Computed values

1. AgAsGa₂Se₂ (space group I-4m2, No. 119): r²SCAN+rVV10 modulus of elasticity in shear 23 GPa, Young's modulus 62 GPa
2. Ag₂Au₃ (space group P4/m, No. 83), (001) surface plane: r2SCAN surface energy γ 1.1 J/m2
3. Ru₅Si₄Ta (space group P4/mmm, No. 123): r2SCAN volumetric mass density 10.20 g/cm^3, formation energy with respect to competing phases 18 meV/atom, cohesive energy of the solid 6.43 eV/atom, total density of states (TDOS) at EF 0.35 per eV per atom
4. La4Ir6O19 (space group I23): r²SCAN, by a search for non-collinear orders total magnetization from a noncollinear calculation 2.00 μB per formula unit
5. In₂Mn₂O₇ (space group Fd-3m, No. 227), double counting: following, bands: pbesol, kelvin: 600: PBEsol+DMFT at 600 K with no U on the anions magnetic-ion share of the DMFT DOS at the gap edge where that share is smaller (0 if gapless or if a wide band sets the gap) 39 %
6. AlMoO₇V (space group Pnma, No. 62): r²SCAN+U modulus of elasticity in shear 41 GPa, Young's modulus 106 GPa
7. V8MoCr2 (space group C2/m): r²SCAN+DMFT at 600 K with a fixed double counting, paramagnetic DMFT-calculated electronic gap of the paramagnet 0.0 eV, m*/m_band (DMFT) 1.30, coefficient of the T-linear electronic heat capacity per formula unit in DMFT 44.0 mJ/(mol K²), highest DMFT-calculated instantaneous local moment along the quantization axis 1.92 μ_B, largest long-lived local moment of the paramagnet along a single axis from dynamical mean-field theory 0.20 μ_B
8. CoPtTi (space group P4/nmm, No. 129), (111) surface plane: r2SCAN surface energy γ 1.9 J/m2
9. Pd4Au4Cd (space group I4/mmm): r2SCAN average volume per atom 16 Å3/atom
10. Fe₃MnZr₂ (space group R-3m, No. 166), (11-26) surface plane: r2SCAN surface energy γ 2.4 J/m2
11. SiTc₂ (space group P2₁/m, No. 11): r2SCAN volumetric mass density 9.15 g/cm^3, cohesive energy of the solid 6.01 eV/atom, total density of states (TDOS) at EF 0.493 per eV per atom
12. Mg5Se4S (space group R-3m): r²SCAN+rVV10 formation energy -1.5 eV/atom
13. F₄K₂Sr (space group I-42d, No. 122): r2SCAN modulus of elasticity in shear 24 GPa, Young's modulus 62 GPa
14. CoRh₂ (space group Immm, No. 71), double counting: fixed, bands: pbesol, kelvin: 600: PBEsol+DMFT at 600 K with a fixed double counting, paramagnetic DMFT-calculated electronic gap of the paramagnet 0.0 eV, m*/m_band (DMFT) 1.82, coefficient of the T-linear electronic heat capacity per formula unit in DMFT 22.9 mJ/(mol K²), largest long-lived local moment of the paramagnet along a single axis from dynamical mean-field theory 0.89 μ_B, highest DMFT-calculated instantaneous local moment along the quantization axis 1.73 μ_B
15. O₆Sr₃V (space group P-1, No. 2): r2SCAN average volume per atom 15 Å3/atom
16. Mn3Fe3Ga2 (space group P-4m2), (113) surface: r2SCAN vacuum work function 4.4 eV